Computed values

With DFT-LDA, we obtain for K2CdGeS4 (I-42m) (remark: doubtful: the result may owe much to the strain of another method's geometry) a mean electron mass of 0.28 m_e.

Calculations on BaAl2S4 (I422) with DFT-LDA yield a mean electron mass of 0.52 m_e.